Calculated properties

[ωB97M-V//r2SCAN+rVV10] α-cristobalite SiO2(101) with 4.9 Q3 silanols (single Si-OH) per nm², reaction O-H* + O-AlCl2* → (O)2AlCl* + HCl (later ligand exchange; following O-H* + AlCl3 → O-AlCl2* + HCl; the grafted Al is bonded to one O and one OH of the surface), 1.63 nm² cell (remark: r2SCAN+rVV10 missed its lab check on barriers; a lower path may exist): activation energy = 1.32 eV, reverse barrier height with respect to the products in their adsorbed state = 0.11 eV, overall energy barrier including desorption (largest rise from any state to a later one) = 1.43 eV
[RPBE//r2SCAN+rVV10] hydrogen-passivated silicon (111) surface outside the reaction site, reaction Si2H6(g) → Si2H5* + H* (dissociative adsorption) at two neighbouring top atoms (bare Si and bare Si), 1.15 nm² cell (remark: r2SCAN+rVV10 missed its lab check on barriers; the saddle may be that of another motion): barrier height referenced to the adsorbed state = 0.11 eV, ΔETS with reactants at infinite separation as reference = 0.20 eV, reverse activation energy = 2.19 eV, energetic span δE, max(Ej − Ei) with state j after state i = 0.20 eV
[rev-vdW-DF2//r2SCAN+rVV10] Si0.5Ge0.5 (001) surface, 2×1 reconstruction, no adsorbates, reaction GeH4(g) → GeH3* + H* (dissociative adsorption) at the two atoms of one dimer (bare Si and bare Si), 2.46 nm² cell (remark: r2SCAN+rVV10 missed its lab check on barriers; one random arrangement of the alloy): barrier height referenced to the adsorbed state = 0.37 eV, ΔETS with reactants at infinite separation as reference = 0.06 eV, reverse activation energy = 2.11 eV
[ωB97M-V//r2SCAN+rVV10] (0001) surface of β-Si3N4 covered by 6.0 NH2 and 6.0 NH per nm², reaction N-H* + AlMe2Cl → N-AlMeCl* + CH4 (first ligand exchange), 1.50 nm² cell (remark: r2SCAN+rVV10 missed its lab check on barriers): barrier height referenced to the adsorbed state = 1.56 eV, ΔETS with reactants at infinite separation as reference = -0.19 eV, reverse barrier height with respect to the products in their adsorbed state = 1.35 eV